Simulation summary

MgBeTe2 (I-42d, no. 122) by AFQMC on cohesion (with the RPA's size correction) → AFQMC cohesive energy 3.235 eV atom⁻¹, correlation share of E_coh 34 %